First-principles data

orthorhombic Rb2FrF3 (space group Immm, #71)
functional: DFT (r2SCAN)
hole mass (along b): 0.50 m_e

orthorhombic Pd5NbZr6 (space group Immm, #71)
functional: DFT (r2SCAN)
permittivity at 633 nm (ε1): -8.2
permittivity at 633 nm (ε2): 15

monoclinic CdHgNa2F6 (space group P21/c, #14)
functional: DFT (r2SCAN)
field gradient Vzz (Na): -1.06 ×10²¹ V/m²
field gradient's asymmetry (Na): 0.51
quadrupole coupling size (Na): 2.66 MHz
highest NQR line (Na): 1.39 MHz
field gradient Vzz (Cd): 2.82 ×10²¹ V/m²
field gradient's asymmetry (Cd): 0.76

Hf3TiC2Sb2 (space group P3m1)
functional: DFT (r2SCAN)
field gradient Vzz (Ti): 0.81 ×10²¹ V/m²
field gradient's asymmetry (Ti): 0.00
quadrupole coupling size (Ti): 4.86 MHz
highest NQR line (Ti): 1.04 MHz

SrMnCl5 (space group C2/c)
functional: hybrid DFT (HSE06)
calculated band gap: 2.36 eV

Ag4TeO5 (space group C2/c)
functional: r²SCAN shifted to the HSE06 gap
refractive index at long wavelengths: 2.42
electronic permittivity: 5.85
refractive index at 589 nm: 2.44
birefringence at long wavelengths: 0.068
birefringence at 589 nm: 0.059
onset of direct absorption at 1 per μm: 1.18 eV

monoclinic In2CoLa8 (space group C2/m, #12)
functional: DFT (r2SCAN)
formation energy: -0.28 eV/atom

rhombohedral CePbRa2O6 (space group R-3, #148)
functional: DFT (r2SCAN)
distance to the next conduction band: 0.01 eV
hole mass: 1.3 m_e
hole density of states mass: 9.4 m_e
effective density of valence states at 300 K: 7.2e+20 per cm³
distance to the next valence band: 0.00 eV

triclinic C6H5NO5S (space group P-1, #2)
functional: r²SCAN+rVV10
mean Bader basin volume (C): 9.0 Å³
mean Bader basin volume (H): 4.0 Å³
mean Bader basin volume (O): 17.0 Å³
mean Bader basin volume (N): 12.4 Å³
mean Bader basin volume (S): 4.9 Å³

orthorhombic RhNb (space group Pmma, #51)
functional: DFT (r2SCAN)
absorption of a small sphere in water (400 to 700 nm): 10 μm²/μm³
absorption of a small sphere in water (700 to 1350 nm): 4.0 μm²/μm³

orthorhombic ZnLuFrTe3 (space group Cmcm, #63)
functional: r²SCAN+rVV10
volume: 35.5 Å³/atom

Mg6CdZnO8 (space group P4/mmm)
functional: r²SCAN shifted to the HSE06 gap
onset of direct absorption at 1 per μm: 5.03 eV
calculated onset above band gap: 2.07 eV
onset of direct absorption at 10 per μm: 5.63 eV
direct absorption at 589 nm: 0.00 per μm
efficiency of an ideal solar cell 0.5 μm thick by direct absorption: 0.0 %